Calculated properties

| formula | symmetry | method | mean Mo–neighbor distance (8 nearest neighbors) [angstrom] |
|---|---|---|---|
| Cr2MoFe6Si3 | Immm | PBEsol | 2.444 |